Task: estimate the r2SCAN result for the (100) surface of MgScZr (P4/nmm) (8.0 Å film).
Answer: E_surf 1.42 J m⁻²

Task: estimate the HSE06 result for neutral P on the S site (PS) (site 5 of 6) in NaYP2S6 (P-1, No. 2) (40-atom simulation cell).
Answer: theoretical electronic gap between occupied and empty levels 1.798 eV, net magnetic moment of the simulation cell (spin only) 1 Bohr magnetons and largest on-site spin moment 0.348 Bohr magnetons

Task: estimate the r2SCAN-L result for a Ti8Ir2Ga(110) slab (C2/m, No. 12) (d_slab = 8.2 Å) (remark: doubtful: it includes the strain energy of another functional's geometry).
Answer: E_surf 1.97 J m⁻²

Q: What does r2SCAN+D4 give for Ag9In4 (P-43m, No. 215)?
A: The DOS near EF (about ±0.4 eV) is 0.211 states/eV per atom.